Simulation summary

Compound & Space group & Functional & Result \\
\hline
C30H24F6N8O8S2Zn & P-1 & r2SCAN+rVV10 & nearest-neighbour bond length d(O–H) 0.98 Å; nearest-neighbour bond length d(N–H) 1.02 Å; nearest-neighbour bond length d(C–H) 1.08 Å; nearest-neighbour bond length d(C–N) 1.28 Å; nearest-neighbour bond length d(C–F) 1.33 Å; shortest C–C distance 1.38 Å \\
Sr2ZnSi & P21/m & r2SCAN & maximum ρλ over the transport axes 591 ×10⁻¹⁶ Ω m² \\